1. clean Cu(111), reaction [C4H9O3P]H* + MoCl5 → [C4H9O3P]MoCl4* + HCl at a full inhibitor layer of butylphosphonic acid (bound by BuPO3H2 → PC4H10O3* + ½ H2; 5.4 per nm²), surface cell area 1.48 nm²: r2SCAN+rVV10 (remark: not checked against measurements; from a constrained structure, not a true saddle) ETS relative to the separated reactants 2.46 eV
2. InGaZnO4 (space group P2/m), Mg on Zn's site next to interstitial F, Ga and Zn ordered in rows, charge 0, spin 1/2, about C1 symmetry, nucleus: O with 1 Ga at 1.88 Å and 2 Zn at 1.97 to 2.02 Å, 2.27 Å from the atom with the most spin: DD-PBE0 on HSE06 geometries (remark: a lower, rearranged state exists) isotropic ¹⁷O hyperfine constant A_iso -74.6 MHz, anisotropic ¹⁷O hyperfine coupling constant b (A∥ = a + 2b) -52.9 MHz, ¹⁷O quadrupolar coupling constant CQ -4.31 MHz, Voronoi atomic spin population ρ 0.316 electrons
3. bixbyite In2O3 (space group Ia-3), P on In's site, C2-symmetric In site, charge +2: HSE06 P self-force constant along the softest principal axis 47.1 eV/Å², on-site force constant of P along the intermediate principal axis 51.1 eV/Å², on-site IFC of P (stiffest axis) 63.9 eV/Å²
4. Mo(110), with half a layer of O in threefold hollows (2×1), surface Mo atom (bonded to O and 10 Mo, and to F of the adsorbate; 1.1 Å below the adsorbate-free surface's top heavy atom; one of 2 alike) beside intact adsorbed WF6, coverage 0.89 per nm²: r2SCAN+rVV10 molybdenum–oxygen bond length 2.21 angstrom, shortest Mo–Mo bond 2.56 angstrom, length of the longest molybdenum–molybdenum bond 3.33 angstrom, Mo–F bond length to the adsorbate 2.17 angstrom